Computed values

formula & symmetry & method & remark & result \\
\hline
Mn1 S5 Zn4 & Cm & DFT (r2SCAN) & - & number of electrons in occupied 3d states per Zn atom 10; centre of gravity of the occupied Zn 3d states with respect to the top of the valence band -6.41 eV; number of electrons in occupied 3d states per Mn atom 5.3; centre of gravity of the occupied Mn 3d states with respect to the top of the valence band -2.27 eV; number of electrons in occupied 3p states per S atom 5.2; centre of gravity of the occupied S 3p states with respect to the top of the valence band -2.87 eV \\
Rh1 Ti2 & I4/mmm & DFT (r2SCAN) & - & unscreened Drude ħω_p 3.99 eV; lowest bare plasma energy over all polarisations 3.24 eV; first (lowest) plasmon energy 10.08 eV; solar absorptance at zero transmittance 39 %; visible transmittance T_vis at a film thickness of 10 nm 14 %; width of the hyperbolic frequency range 0.00 eV \\
Be1 K1 Sb1 Se3 & P2_1/m & r2SCAN+rVV10 & - & conduction-band effective mass 0.80 mₑ \\
Ni6SiAs & P4/mmm & DFT (r2SCAN) & - & number of electrons in occupied 4p states per As atom 3.7; centre of gravity of the occupied As 4p states with respect to the Fermi energy -5.99 eV \\
Bi1 O8 Sc1 V2 & P-3m1 & hybrid DFT (HSE06) & - & theoretical min. direct gap 4.25 eV; theoretical E_g (with SOC) 3.37 eV; theoretical direct band gap with SOC 3.62 eV \\
ordered AgGa2.5Al2.5 & C2/m & DFT (r2SCAN) & - & product of resistivity and electron mean free path along the least favourable axis 13.3 ×10⁻¹⁶ Ω m² \\
Au3 Ca2 & Immm & DFT (r2SCAN) & metallic, and in good metals electrons carry most of the heat & bulk/shear modulus ratio 2.87; longitudinal sound velocity v_L 3.23 km s⁻¹; shear-wave speed c_s 1.57 km s⁻¹; Debye velocity 1.77 km s⁻¹; θ_Debye 185 K; κ_L,min 0.44 W/mK \\
Au2 Cs3 O4 & C2 & r2SCAN shifted to the HSE06 gap & - & threshold energy for direct absorption of 1 per micrometer 2.96 eV; theoretical blueshift of the absorption onset from the bandgap 0.07 eV; threshold energy for direct absorption of 10 per micrometer 4.21 eV; absorption coefficient at 589 nm from direct transitions 0.00 per μm; limiting efficiency of a 0.5-micrometre-thick solar cell based on the direct absorption spectrum 4.0 % \\
Br1 Po1 & C2/m & r2SCAN+rVV10 & - & hull distance 18 meV/atom; crystal binding energy relative to isolated atoms 2.29 eV/atom; D_calc 6.94 g/cc; DFT+SOC formation energy -0.304 eV/atom \\
Mg1 O6 Rh1 Y2 & P2_1/c & DFT (r2SCAN) & - & conduction-band effective mass 13.00 mₑ \\
Cu1 Sb4 Sc2 & P-4m2 & DFT (r2SCAN) & - & theoretical bandgap energy 0.0 eV \\
C30H22Br8Cd2N4O12 & P-1 & r2SCAN+rVV10 & - & elastic stiffness C45 -1.1 GPa; elastic stiffness C46 -1.9 GPa; elastic stiffness C56 1.3 GPa \\
Ba2 Bi1 O1 Sb1 Sr2 & I4mm & r2SCAN shifted to the HSE06 gap+SOC & - & theoretical blueshift of the absorption onset from the bandgap 0.07 eV; threshold energy for direct absorption of 10 per micrometer 2.13 eV; absorption coefficient at 589 nm from direct transitions 9.4 per μm; limiting efficiency of a 0.5-micrometre-thick solar cell based on the direct absorption spectrum 17.5 % \\
Fe2 Pd1 Rh9 & P4/mmm & DFT (r2SCAN) & - & Bader volume averaged over Fe sites 9.8 Å^3; Bader volume averaged over Rh sites 14.5 Å^3; Bader volume averaged over Pd sites 13.9 Å^3 \\
Ca1 F6 Pd1 & R-3 & r2SCAN+SOC & - & spin splitting of the valence band 0.00 meV; valence-band spin-splitting coefficient α 0.00 eV Å; spin-orbit-induced spin splitting in the conduction band 0.00 meV; conduction-band spin-splitting coefficient α 0.00 eV Å \\
Ca2CuRh3O8 & Cm & r2SCAN shifted to the HSE06 gap & - & n_b(589 nm) 1.70; refractive index for 589 nm light polarised at an angle of 6° to the a-axis 1.66; refractive index at 589 nm for light polarized nearly perpendicular to the ab plane 2.33 \\